Calculated properties

Compound	Symmetry	Method	Result
tetragonal Hf2AuIn	P4/mmm	r²SCAN	hyperbolic spectral bandwidth Δ(ħω) 0.00 eV; interband ε2 averaged over 800–2500 nm 38
monoclinic Cu2Al2SeS3	C2	r²SCAN	hole effective mass mh* at 28° from the (001) normal 0.64 m0; mh* (∥ b) 1.6 m0; valence-band hole effective mass at an angle of 28° to a 2.8 m0
monoclinic LiAg2PuO4	P2/m	r²SCAN	mh* (∥ b) 1.6 m0; hole effective mass along a 5.3 m0; hole effective mass perpendicular to the ab plane 17 m0
monoclinic Li4SeO5	C2/c	HSE	calculated minimum direct band gap 4.93 eV; calculated band gap including spin-orbit coupling 4.81 eV
NiPS	P21/c	r²SCAN	elastic shear modulus 29.5 GPa; Young's modulus 80.0 GPa; Poisson ratio (ν) 0.36; ρ_calc 4.25 g/cc; bulk modulus under hydrostatic loading 92.3 GPa; universal elastic anisotropy index 14
monoclinic LiSr2PuO6	P2_1/c	r2SCAN+U	atomic volume 13.5 Å^3/atom
Cu7ZnAl4	P-1	r²SCAN	copper 3d occupation number per atom 9.7; centre of gravity of the occupied Cu 3d states with respect to the Fermi energy -3.86 eV; zinc 3d occupation number per atom 9.9; centre of gravity of the occupied Zn 3d states with respect to the Fermi energy -8.10 eV; aluminum 3p occupation number per atom 2.7; centre of gravity of the occupied Al 3p states with respect to the Fermi energy -4.47 eV
cubic Cs2PaUSe6	Fm-3m	r2SCAN+rVV10	E_form -1.56 eV/atom
rhombohedral ScAm3O6	R-3	r²SCAN	atomic volume 15.3 Å^3/atom
rhombohedral In2TaNb2S6	R32	r2SCAN+rVV10	calculated band gap Eg 0.00 eV
Ag3MgF7	C2/m	r2SCAN shifted to the HSE06 gap	calculated absorption onset energy minus bandgap 0.00 eV; threshold energy for direct absorption of 10 per micrometer 1.63 eV; α at 589 nm (direct transitions only) 0.00 per μm; photovoltaic efficiency limit of a 0.5 μm film from direct optical transitions 26.5 %
monoclinic CsRbVSe3	C2/m	r2SCAN+rVV10	mh* (∥ b) 2.4 m0; effective mass of holes in the c direction 33 m0
La4CBiSb	Cmcm	r2SCAN+rVV10	Sb 5p partial density of states at the Fermi level per eV per Sb atom 0.087
monoclinic Mg2InBi	P2_1/m	r2SCAN+rVV10	second-order elastic constant C46 0.5 GPa
monoclinic La3Rh2Ge4	C2/m	r²SCAN	Drude plasma frequency 2.69 eV; √⟨v_F²⟩ 3.67 ×10⁵ m/s; ρ0λ product 27.7 ×10⁻¹⁶ Ω m²; ωp,min 2.05 eV; highest plasma frequency ωp in any direction 3.08 eV; ρ0λ along the best axis 23.0 ×10⁻¹⁶ Ω m²
rhombohedral K2Mn(OH)6	R-3	r2SCAN+U	hydrogen 1s occupation number per atom 0.3; DOS-weighted average of E − E_VBM over occupied H 1s states -4.97 eV